Task: estimate the r²SCAN+rVV10 result for a gain peak (mostly the N-H stretch of hydrogen-bonded NH bonded to two Si) in the infrared difference spectrum (after less before, reacting groups only, field normal to the surface, 20 cm-1 line width) of the step N-H* + HfI4 → N-HfI3* + HI on β-Si3N4(0001) with 6.0 NH2 and 6.0 NH per nm² (1.5 nm² cell) (remark: not checked against measurements; the product may have lower forms).
Answer: per-cell gain in infrared absorption intensity, given as that of one equally tall line 36 km/mol